Simulation summary

We ran GW (G0W0 from r2SCAN) on HgMg₄Se₂Te₃ [R3m] and found that its calculated band gap is 1.83 eV.

We ran HSE06 on Cs2LiBiCl6 [Fm-3m] (on the lattice of Cs2LiInCl6) and found that its Poisson's ratio (Hill average) is 0.297, its longitudinal speed of sound in a polycrystal is 3.448 km/s, its transverse speed of sound in a polycrystal is 1.853 km/s and its elastic Debye temperature is 202.7 K.

We ran HSE06 on RbNa5As2 [P3m1] and found that its calculated smallest direct gap is 0.470 eV.

When NiWSe₄ [P2/c] (+1.5% uniaxial strain along [100], other dimensions held) is calculated with HISS, the calculated band gap is 0.00 eV.

We ran GGA-PBEsol on Y₆Al₂O [Fm3̄m] and found that its lattice constant a is 9.453 Å, its density is 4.744 g/cm³ and its mean distance to the nearest neighbour is 2.559 Å.

We ran PET-OMat-S (machine-learned potential) on Sr₂IrCu [R3m] and found that its lowest optical phonon at the zone centre (negative if imaginary) is 82.81 cm⁻¹.

We ran PBEsol+DMFT on ordered CrS₁.₅Se₀.₅ [P3m1] (+1% biaxial strain in the (0001) plane, other dimensions held) and found that its calculated band gap is 0.00 eV.

When GeSc₂Te₄ [I4̄m2] is calculated with GAM, the mean electron effective mass is 0.56 m_e.